First-principles data

| formula | symmetry | functional | result |
|---|---|---|---|
| Li2Tl intermetallic | No. 63 | DFT-r2SCAN | formation energy from the elements -0.28 eV per atom |
| nickel molybdenum oxide (Ni6MoO8) | No. 225 | r²SCAN+U | ρ 6.38 g/cm^3; ΔE vs. competing phases 110 meV per atom |